amorphous InGaZnO4, In atom (with a share of the trapped electrons; neighbours O at 2.10, 2.10, 2.20, 2.29 and 2.42 Å; nearest metal Ga at 3.16 Å; 2.12 Å from the defect) at an O vacancy (charge 0; the missing O was bonded to 1 In, 1 Ga and 1 Zn; nearest metals Ga at 1.8 Å, In at 2.1 Å, Zn at 2.4 Å, Ga at 2.8 Å and Ga at 3.2 Å)
functional: LAK on r2SCAN geometries
remark: such values missed their lab check, which had only other elements; a learned potential made the glass; it may ionize in a larger cell; the sign means little, as η is near 1
C_Q(¹¹⁵In): -245 MHz
electric field gradient asymmetry parameter: 0.93